DFT results

| compound | system | method | remark | energy of mixing from In2GaSe3 and In2GaS3 as such sheets [meV/atom] |
|---|---|---|---|---|
| In₄Ga₂SeS₅ | freestanding sheet | PET-MAD-S 1.6 (machine-learned potential) | - | 0.778 |
| In₄Ga₂Se₃S₃ | freestanding sheet | PBE | - | 5.534 |
| In₂GaSe₂S | freestanding sheet | PBE+D3 | doubtful: it includes the strain energy of another functional's geometry | -0.123 |